First-principles data

SiGe (F-43m) with V on 1.56% of the Si sites (3.7×10²⁰ cm⁻³), ordered alloy, periodic array of neutral dopants, at the undoped r2SCAN lattice, site symmetry -43m by r2SCAN (remark: not checked against measurements) => interatomic distance from V averaged over its first nearest neighbors (1NN) 2.458 Å, V displacement from the substitutional site 0.00 Å, spin magnetic moment per dopant atom 2.5 μ_B, average first-nearest-neighbor (1NN) distance at the host site prior to substitution 2.402 Å